Simulation summary

At the r2SCAN level, Rb4BeAsP (P1, #1) shows a heat of formation of -0.51 eV/atom.
At the vdW-DF2 level, VFe4AlSi2 (R3m, #160) (ordering with R3m symmetry, 25% of pairs unlike) (remark: doubtful: it includes the strain energy of another functional's geometry) shows a heat of formation of -0.23 eV/atom.
At the HSE06 level, Al3GaNPAs2 (Cm, #8) (remark: doubtful: it includes the strain energy of another functional's geometry) shows a heat of formation of -0.63 eV/atom.
According to HSE06, TlMgBiI6 (P312, #149) has a heat of formation of -0.86 eV/atom.
According to SevenNet-0 (machine-learned potential), Rh3Ag2Cu2 (I4mm, #107) has a heat of formation of 0.13 eV/atom.
According to PET-MAD-S 1.6 (machine-learned potential), Tl2RbAsF6 (Fm-3m) has a heat of formation of -2.15 eV/atom.
At the HSE06 level, MnPd2Ga (Fm-3m, #225) (remark: doubtful: it includes the strain energy of another functional's geometry) shows a heat of formation of -0.77 eV/atom. As measured, MnPd2Ga (Fm-3m) has a formation enthalpy of -218 kJ/mol (L21).
According to PBEsol, BaMn4InO7 (F-43m, #216) has a heat of formation of -1.64 eV/atom.
At the PET-OMat-S (machine-learned potential) level, Ti2Al3Pt3 (R-3m, #166) shows a heat of formation of -0.73 eV/atom.
According to rVV10, Pb2H2Cl4 (P21/c, #14) has a heat of formation of -0.66 eV/atom.
According to SevenNet-l3i5 (machine-learned potential), Nb3CuFe2 (P4/mmm) (remark: doubtful: it relaxed to a cell whose proportions differ from the given one's by over 8%) has a heat of formation of -0.01 eV/atom.
At the r²SCAN+D3(BJ) level, Bi7SbSe12 (Pm) shows a heat of formation of -0.41 eV/atom.
At the r²SCAN+D3(BJ) level, Rb2NaNF6 (Fm-3m) shows a heat of formation of -1.75 eV/atom.
According to SOGGA, ZnNi3S4 (P-43m, #215) has a heat of formation of -0.28 eV/atom.
According to vdW-DF3-opt2, NbSe2 (Pa-3) has a heat of formation of -0.44 eV/atom.
According to PBEsol, Mo3Rh4Ir (Cmm2, #35) has a heat of formation of -0.14 eV/atom.
At the r2SCAN level, Mg6Te5Se (C2/m, #12) shows a heat of formation of -1.05 eV/atom.
According to SevenNet-l3i5 (machine-learned potential), LaCoSi2 (Cmcm) has a heat of formation of -0.72 eV/atom.
According to optB88-vdW, LaAuCu2 (R3m, #160) (remark: doubtful: it includes the strain energy of another functional's geometry) has a heat of formation of -0.40 eV/atom.
At the r2SCAN level, Ag3HfF7 (Cm, #8) (remark: doubtful: it includes the strain energy of another functional's geometry) shows a heat of formation of -2.53 eV/atom.
According to PBEsol, LiBi2NbSe6 (C2/m, #12) has a heat of formation of -0.45 eV/atom.
At the LDA level, PbGe3S4 (Pmmm) (remark: doubtful: it includes the strain energy of another functional's geometry) shows a heat of formation of -0.38 eV/atom.
According to WC, delta-Pd2Al3 (P-3m1) (remark: doubtful: it includes the strain energy of another functional's geometry) has a heat of formation of -0.80 eV/atom.
According to PBEsol, SrAuSi2 (Cmcm, #63) has a heat of formation of -0.52 eV/atom.
According to PBEsol, Cu2VGaO4 (P-6m2) has a heat of formation of -1.48 eV/atom.
According to PBEsol, AlTaNi2 (P4/mmm) has a heat of formation of -0.45 eV/atom.
According to MACE-MPA-0 (machine-learned potential), TiIrCoPt (F-43m) has a heat of formation of -0.31 eV/atom.
At the MACE-MPA-0 (machine-learned potential) level, TiNi4In3 (I4/mmm, #139) shows a heat of formation of -0.21 eV/atom.
At the rev-vdW-DF2 level, CrSiSe3 (R-3) shows a heat of formation of -0.44 eV/atom.
According to BEEF-vdW, NiAu5 (P2/m, #10) (remark: doubtful: it includes the strain energy of another functional's geometry) has a heat of formation of 0.09 eV/atom.
At the PBEsol level, HfPtO4 (Cmmm) shows a heat of formation of -2.08 eV/atom.
At the rSCAN level, Co7In (Fm-3m, #225) (remark: doubtful: it includes the strain energy of another functional's geometry) shows a heat of formation of 0.16 eV/atom.